compound & space group & system & method & remark & result \\
\hline
GeNbCSn & P3m1, No. 156 & - & r²SCAN+rVV10 & - & calculated VBM–CBM gap 0.00 eV \\
scandium tantalum niobium oxide Sc$_2$TaNbO$_8$ & Cmmm, No. 65 & superlattice, 1/1 stacking & GGA-PBE & doubtful & m$_e$* 0.96 m0 \\
Na2GaAlO4 & P-3m1 & - & MACE-MPA-0 (machine-learned potential) & - & formation energy per atom -2.01 eV per atom \\
cobalt bromide CoBr$_2$ & - & two-dimensional (2D) nanosheet, two stacked monolayers, same orientation, bromine above deeper-lying bromine & LDA (VWN) & - & magnetic moment 1.00 μB/atom \\
Co-Cu-Al compound CoCuAl & P3m1, No. 156 & - & SevenNet-0 (machine-learned potential) & - & volume per atom 12.3 Å³/atom \\
Nb-W-Mo compound NbWMo$_6$ & Pmmm, No. 47 & superlattice, 2/2 stacking & PET-OMAD-S (machine-learned potential) & - & volume per atom 15.6 Å³/atom \\
Bi$_2$Se$_2$Te & - & two-dimensional (2D) nanosheet & PBE0@PBE & - & calculated VBM–CBM gap 2.31 eV \\
InGaSSe & - & two-dimensional (2D) nanosheet, bilayer, parallel stacking, Se above a hollow site & PBE+rVV10L & doubtful & IP 6.19 eV \\